Calculated properties

| compound | space group | case | theory | remark | result |
|---|---|---|---|---|---|
| amorphous Al2O3 with 7.2×10¹⁴ OH/cm² | - | reaction O-H* + butanal → O-(butanal·H)*, 10 Pa gas pressure, 1.11 nm² cell | transition-state theory on HSE06-D3(BJ)//r²SCAN+rVV10 | r2SCAN+rVV10 missed its lab check on sticking probabilities; includes a surface proton's move; one patch of a glass that a learned potential made; other bonds change too; the slab has a lower form; with estimated vibrations | log10 of the forward rate constant from the adsorbed state (s⁻¹) at 250 °C 2.7 |
| tetragonal Ca5Si3 | I4/mcm | geometry optimized at the r²SCAN level | r²SCAN | the structure isn't fully relaxed | ⟨v_F⟩ 2.25 ×10⁵ m/s |
| 4H-carborundum | - | B_Si–C_i center, 4H host, defect with charge +1 and Cs point-group symmetry | PBEsol at r²SCAN's lattice | - | smallest bond length r(B–C) at the defect centre 1.464 Å |
| β-LiSn | - | geometry optimized at the r²SCAN level | HSE06 + Boltzmann transport with a constant mean free path | the same calculation in r2SCAN missed its lab check | low-field Hall coefficient R_0 for H ∥ a at T = 295 K 6.66 ×10⁻¹⁰ m³/C; ordinary Hall coefficient R_0 in the low-field limit (T = 295 K, H ∥ c, negative for electrons) 2.07 ×10⁻¹⁰ m³/C; 295 K ordinary Hall coeff. (low field, avg. over directions, − for electrons, + for holes) 5.13 ×10⁻¹⁰ m³/C |